Simulation summary

Within HSE06+D3(BJ), BiSbTe₂I₂ (space group Pm) is found to have a ΔH_mix relative to BiTeI (P3m1) and SbTeI (P3m1) of -0.779 meV per atom. Bi₃SbTe₄I₄ (space group P3m1) was studied in MS1 (remark: doubtful: it includes the strain energy of another functional's geometry), where its ΔH_mix relative to BiTeI (P3m1) and SbTeI (P3m1) equals 0.219 meV per atom.